DFT results

Formula; Space group; System; Theory; Remark; Result
Ti(cyclo[CCHCHCHCH])(N(CH3)2)3 adsorbed on Si-terminated TiSi(210) (axes b < c < a); -; -; r²SCAN+rVV10//rev-vdW-DF2; the same calculation in rev-vdW-DF2 missed its lab check; formation energy (against Ti(s), CH4(g), NH3(g) and H2(g)) 8.57 eV
SnS-type SnTe monolayer; -; under +2% uniaxial strain along the armchair direction, zigzag lattice constant fixed, relaxed from a polar initial structure; HSE06 on r²SCAN+rVV10 geometries; not checked against measurements; computed band gap 1.2 eV
gallium arsenide (GaAs); F-43m; constant hydrostatic P = 8 GPa, tension ∥ [111], other σ_ij relaxed, σ and ε referenced to the state under P alone; DFT (r2SCAN); -; "transverse strain (perpendicular to the load and to [1-10], at 1% tensile strain) -0.2 %; transverse strain (perpendicular to the load and to [1-10], at 2.5% tensile strain) -0.6 %; transverse strain (perpendicular to the load and to [1-10], at 5% tensile strain) -1.1 %; transverse strain (perpendicular to the load and to [1-10], at 7.5% tensile strain) -1.5 %; transverse strain (perpendicular to the load and to [1-10], at 10% tensile strain) -1.9 %; transverse strain (perpendicular to the load and to [1-10], at 12.5% tensile strain) -2.2 %"
amorphous Si3N4 with 4.3 NH2 and 4.3 NH per nm²; -; "MoCl5 adsorbed on a full inhibitor layer of benzenethiol (bound by PhSH + NH2* → C6H5S* + NH3; 3.4 per nm²), less one molecule per cell,, 1.16 nm² cell"; transition-state theory on HSE06-D3(BJ)//r²SCAN+rVV10; "not checked against measurements; one patch of a glass that a learned potential made; the slab has a lower form; with estimated vibrations"; "Arrhenius activation energy of molecular desorption (400 °C) 1.40 eV; log10 of the rate constant of molecular desorption in s⁻¹ (250 °C) 5.5; log10 of the rate constant of molecular desorption in s⁻¹ (400 °C) 8.6; log10 of the rate constant of molecular desorption in s⁻¹ (550 °C) 10.5"
interstitial C atom beneath the W(110) surface; -; C in its lowest-energy position at 2.15–4.3 Å depth, 1.8 atoms nm⁻²; rev-vdW-DF2; -; "largest displacement of a host atom 0.49 Å; strain energy of the host lattice 1.84 eV"
V_O defect in amorphous In-Ga oxide, In/Ga = 1/5; -; 180-atom cell, configuration 6; HSE06 (relaxed in HSE06); "a learned potential made the glass; not checked against measurements; corrected for the glass's own relaxation"; long-range migration barrier from the deepest site (charge +2) 1.91 eV
aqueous cleavage of the Ge-O bond of GeH(GeH3)2-OH (a cluster model of germanium) by HF with H3O⁺; -; associative route in 1 M pre-associated etchant with 3 extra explicit solvent waters; PBE0-D3(BJ)/SMD//B3LYP-D4; "this method missed its lab check; a structure keeps a stray imaginary mode"; Gibbs energy of the first transition state relative to the separated reactants (Ge-F forms and H transfer, 25 °C) 17.8 kJ/mol
the reaction CHCNCH* → CHCNC* + H* on Al/Ir-terminated IrAl(110); -; -; rev-vdW-DF2; not checked against measurements; reaction energy (each species adsorbed separately) 0.09 eV
P at the (11-21)[1-100] symmetric tilt grain boundary in hcp Ru; -; substituting for Ru, 4.77 solute atoms per nm²; LAK + Landauer transport; "the same calculation in r2SCAN missed its lab check on pure metals' clean boundaries; the solute changed the boundary's structure; may not be converged"; "specific resistance added to the clean boundary's 0.413 fΩ m²; specific resistance 0.811 fΩ m²; mean electron reflection probability 56.0 %; Landauer conductance per area 0.6914 ×10¹⁵ S/m²"
W native oxide, modeled as a-WO3 with 4.1 OH/nm²; -; reaction Hf(OtBu)4 → Hf(OtBu)3* + OtBu* (Hf(OtBu)4 = tetrakis(tert-butoxo)hafnium), slab cell with a surface area of 1.46 nm²; rev-vdW-DF2//r²SCAN+rVV10; "r2SCAN+rVV10 missed its lab check on barriers; a higher saddle may lie on the way; one patch of a glass that a learned potential made"; "activation barrier (from the adsorbed state) 0.17 eV; transition-state energy (relative to the separated reactants) -1.04 eV"
gas-phase electron-impact dissociative ionization e + TaO2Cl → TaO2⁺ + Cl + 2e; -; -; B2GP-PLYP-D3(BJ)//ωB97X-D3(BJ); not checked against measurements; thermochemical threshold energy at 0 K 13.12 eV
tungsten disulfide (WS2); -; S recoil, 2H polytype, bonded to 3 W, 150-atom cell at 0 K, at r2SCAN+rVV10's lattice, kicked about 3° off the line of one of its bonds, away from that neighbour, 98° from pointing at a bonded neighbour, 133° from the c axis, on a line that passes 0.3 Å from the S atom 4.8 Å ahead, one trajectory after a recoil of 9.95 eV; DFT (r2SCAN); not checked against measurements; energy stored in the relaxed damage 6.53 eV